{"formula": "Y4Zn3Al", "sg": "Pmmm", "xc": "r2SCAN", "volumetric mass density [g/cm³]": 5.25, "energy relative to competing phases [meV per atom]": 5, "atomisation energy per atom [eV per atom]": 3.47, "electronic density of states at the Fermi level N(EF) [per eV per atom]": 0.74}
{"formula": "ordered Hg0.5Zn0.5Te0.25Se0.75", "sg": "C2", "xc": "r2SCAN+rVV10", "volumetric mass density [g/cm³]": 6.95, "energy relative to competing phases [meV per atom]": 47, "atomisation energy per atom [eV per atom]": 2.40}
{"formula": "L12 NiPt3", "sg": "Pm-3m", "xc": "r2SCAN", "volumetric mass density [g/cm³]": 18.73, "energy relative to competing phases [meV per atom]": 13, "atomisation energy per atom [eV per atom]": 5.51, "electronic density of states at the Fermi level N(EF) [per eV per atom]": 1.30}
{"formula": "wurtzite MgTe", "xc": "r2SCAN+rVV10", "volumetric mass density [g/cm³]": 3.77, "energy relative to competing phases [meV per atom]": -493, "atomisation energy per atom [eV per atom]": 3.19, "measured": "density = 3.86 g/cm³ (wurtzite, calculated density); MgTe (phase not stated): cohesive energy = 132 kcal/mol (four-coordinate structure)"}
{"formula": "wurtz-stannite Ag2CdSnS4", "xc": "r2SCAN", "volumetric mass density [g/cm³]": 4.86, "energy relative to competing phases [meV per atom]": -9, "atomisation energy per atom [eV per atom]": 3.18, "measured": "Ag2CdSnS4 (orthorhombic, Cmc21): density = 4.9521 g/cm³ (X-ray density)"}
{"formula": "NaAgGa6", "sg": "P4/mmm", "xc": "r2SCAN", "volumetric mass density [g/cm³]": 5.73, "energy relative to competing phases [meV per atom]": 32, "atomisation energy per atom [eV per atom]": 2.71, "electronic density of states at the Fermi level N(EF) [per eV per atom]": 0.23}
{"formula": "AgAuO2", "sg": "P21/c", "xc": "r2SCAN", "volumetric mass density [g/cm³]": 9.68, "energy relative to competing phases [meV per atom]": -44, "atomisation energy per atom [eV per atom]": 3.18}
{"formula": "LiZnPS4", "sg": "I-4", "xc": "r2SCAN", "volumetric mass density [g/cm³]": 2.57, "energy relative to competing phases [meV per atom]": -11, "atomisation energy per atom [eV per atom]": 3.40}
{"formula": "Ni3InSnSe2", "sg": "R-3m", "xc": "PBEsol", "volumetric mass density [g/cm³]": 8.13, "energy relative to competing phases [meV per atom]": 10, "electronic density of states at the Fermi level N(EF) [per eV per atom]": 0.56}
{"formula": "Y3Rh3Ga8", "sg": "Immm", "xc": "r2SCAN", "volumetric mass density [g/cm³]": 7.54, "energy relative to competing phases [meV per atom]": 43, "atomisation energy per atom [eV per atom]": 4.45, "electronic density of states at the Fermi level N(EF) [per eV per atom]": 0.51}
{"formula": "V3Si2O8", "sg": "Cmce", "xc": "r2SCAN+U+rVV10", "volumetric mass density [g/cm³]": 4.30, "energy relative to competing phases [meV per atom]": 15}
{"formula": "defect chalcopyrite CdAl2Se4", "xc": "r2SCAN+rVV10", "volumetric mass density [g/cm³]": 4.48, "energy relative to competing phases [meV per atom]": -21, "atomisation energy per atom [eV per atom]": 3.76, "measured": "density = 4.5 g/cm³ (tetragonal, chalcopyrite type, experimental)"}
{"formula": "NaP2", "sg": "C2/m", "xc": "r2SCAN", "volumetric mass density [g/cm³]": 2.21, "energy relative to competing phases [meV per atom]": 15, "atomisation energy per atom [eV per atom]": 3.02}
{"formula": "Mo2Si", "sg": "I4/mcm", "xc": "r2SCAN", "volumetric mass density [g/cm³]": 8.44, "energy relative to competing phases [meV per atom]": 60, "atomisation energy per atom [eV per atom]": 5.61, "electronic density of states at the Fermi level N(EF) [per eV per atom]": 0.73}
{"formula": "Sr3PtZn3", "sg": "C2/m", "xc": "r2SCAN", "volumetric mass density [g/cm³]": 5.69, "energy relative to competing phases [meV per atom]": 21, "atomisation energy per atom [eV per atom]": 2.66, "electronic density of states at the Fermi level N(EF) [per eV per atom]": 0.62}
{"formula": "ordered In0.5GaAl0.5O3", "sg": "Pna2_1", "xc": "PBEsol", "volumetric mass density [g/cm³]": 5.81, "energy relative to competing phases [meV per atom]": 34}